Computed values

Calculations on O replacing N complexed with a Ga vacancy in GaN (charge 0, spin 1, about Cs symmetry, nucleus: Ga with 4 N at 1.87 to 1.99 Å, 3.3 Å from the atom with the most spin, mean of 2 alike) with HSE06 hybrid DFT (remark: the ground state is unsure) yield a C_Q(⁶⁹Ga) of -24.5 MHz, an EFG asymmetry parameter η of 0.12, an atomic spin population (Voronoi partitioning) of -0.002 electrons, a s-projected spin magnetization within the atom's PAW sphere of -0.001 electrons, a p-orbital spin population in the atom's PAW sphere of -0.001 electrons and an atomic d spin population ρ_d (PAW sphere) of 0.001 electrons.